Calculated properties

compound & space group & case & method & remark & surface energy σ [J/m²] & experiment \\
\hline
wurtzite HgTe & - & (11$\bar{2}$0) slab, 4.6 Å slab & DFT-PBEsol & - & 0.13 & - \\
ZrWN$_2$O$_2$ & Pc & (010) slab, 15.3 Å slab & DFT-PBE & - & 0.32 & - \\
titanium molybdenum nitride TiMoN$_2$ & P$\bar{3}$m1 & (10$\bar{1}$0) slab, 7.4 Å slab & DFT-PBEsol & - & 2.30 & - \\
lanthanum nickel germanide LaNi$_2$Ge$_2$ & I4/mmm & (100) slab, 6.2 Å slab & DFT-PBEsol & - & 1.50 & - \\
tetragonal YOF & P4/nmm & (100) slab, 5.7 Å slab & DFT-PBEsol & - & 1.18 & - \\
HfTiSi2 & P21/m & (010) surface, 5.5 Å film & PET-MAD-S 1.6 (machine-learned potential) & - & 2.02 & - \\
palladium nickel silicide PdNiSi$_2$ & Pmn2$_1$ & (100) slab, 8.5 Å slab & DFT-PBE & - & 1.49 & - \\
Au & - & (111) slab, 14.2 Å slab & PBEsol+D3(BJ) & - & 1.82 & Au (Fm-3m): mean surface energy 1.35 J/m² (solid-vapor) \\
GaAl$_4$As$_3$Sb$_2$ & R3m & (11$\bar{2}$0) slab, 8.4 Å slab & DFT-PBE & - & 0.54 & - \\
Be$_2$CdZnTe$_3$Se & Cm & (010) slab, 6.2 Å slab & PET-MAD-S 1.6 (machine-learned potential) & - & 0.39 & - \\
dhcp Al & P63/mmc & (0001) surface, 16.6 Å film & DFT-PBEsol & - & 0.96 & Al (Fm-3m): mean surface energy 0.98 J/m² (crystal-vapor) \\
tantalum niobium oxide TaNbO$_5$ & P2$_1$/m & (010) slab, 7.7 Å slab & DFT-PBEsol & - & 0.67 & - \\
wurtzite AlN & P63mc & (10-10) surface, 8.1 Å film & DFT-PBE & - & 2.10 & - \\
zinc blende HfC & - & (110) slab, 5.3 Å slab & PET-OMat-S (machine-learned potential) & - & 1.90 & HfC (phase not stated): mean surface energy 2.13 J/m² (1723 K, multiphase equilibrium) \\
AgHF$_2$ & R$\bar{3}$m & (11$\bar{2}$0) slab, 3.7 Å slab & DFT-PBEsol & - & 0.17 & - \\
intermetallic La$_2$Pd$_4$CdPb & P$\bar{3}$m1 & (10$\bar{1}$0) slab, 8.1 Å slab & DFT-PBEsol & - & 1.32 & - \\
yttrium germanide YGe$_3$ & Cmcm & (001) slab, 7.8 Å slab & DFT-PBEsol & - & 1.07 & - \\
ordered CrP$_{0.5}$As$_{0.5}$ & Pmn2$_1$ & (100) slab, 7.8 Å slab & DFT-PBE & doubtful: it includes the strain energy of another functional's geometry & 1.82 & - \\
MgSiO$_3$ & C2/m & (100) slab, 10.3 Å slab & MACE-MPA-0 (machine-learned potential) & - & 0.86 & - \\
FeSi-type PtGa & - & (001) slab, 9.9 Å slab & MACE-MPA-0 (machine-learned potential) & - & 0.90 & - \\
ordered Ga$_{0.6}$Al$_{0.4}$As & Imm2 & (100) slab, 8.1 Å slab & PBEsol+D3(BJ) & doubtful: it includes the strain energy of another functional's geometry & 0.98 & - \\
hafnium tungsten carbide HfWC & P3m1 & (11$\bar{2}$0) slab, 4.6 Å slab & SevenNet-l3i5 (machine-learned potential) & - & 3.01 & - \\
Cs$_2$SnBrCl$_5$ & I4mm & (100) slab, 14.8 Å slab & PET-OMat-S (machine-learned potential) & - & 0.07 & - \\
orthorhombic PtSi & Pnma & (010) slab, 3.6 Å slab & DFT (LDA) & doubtful: it includes the strain energy of another functional's geometry & 1.62 & - \\